DFT results

CaWSbO6 in C2/c / r²SCAN+U / elastic constant C11 203 GPa / elastic constant C12 164 GPa / elastic constant C13 59.4 GPa / elastic constant C22 228 GPa / elastic constant C23 53.9 GPa / elastic constant C33 104 GPa